Simulation summary

Q: What does LAK on r²SCAN geometries give for 4H-SiC:Tl (P63mc, [Tl] = 1.3×10²¹ cm⁻³, 2.78% of C sites) (neutral dopant in a periodic supercell, hexagonal site with 4 Si neighbors, undoped r2SCAN lattice parameters, 3m site symmetry, without SOC) (remark: not checked against measurements; another form is close in energy, and other methods may prefer it)?
A: The theoretical lowest min.-spin in-gap IB mean energy, E − E_VBM is 1.45 eV, the theoretical lower edge of the lowest minority-spin in-gap impurity band relative to the VBM is 1.32 eV, the theoretical upper edge of the lowest minority-spin in-gap impurity band above the VBM is 1.50 eV, the occupancy of the lowest minority-spin impurity band in the band gap is 100 %, the Tl-projected weight of the lowest spin-minority gap impurity band is 31 % and the contribution from atoms neighbouring the Tl impurity to the lowest-lying minority-spin defect band in the gap is 27 %.